Simulation summary

Task: estimate the DFT (r2SCAN) result for CuNb3Ru4 (I4/mmm).
Answer: near-Fermi-level density of states (DOS, window half-width ≈ 0.4 eV) 0.443 states/eV per atom

Q: What does hybrid DFT (HSE06) give for a Sb_Sn center (next to 2 Bi, 6 Sc and 4 Sn) in BiSc2Sn3 (I4_1/amd) (on 1 of 12 sublattice sites)?
A: The substitution energy E_sub is -0.22 eV.

Task: estimate the MACE-MPA-0+D3(BJ) (machine-learned potential) result for a Cu_Zn center in zinc metagermanate ilmenite (on 1 of 8 sublattice sites).
Answer: substitution energy E_sub 2.42 eV

Q: What does DFT-PBEsol give for a Sn_Al center in AlCu4GaScTi (P4/mmm) (on 1 of 4 sublattice sites)?
A: The substitution energy E_sub is 0.62 eV.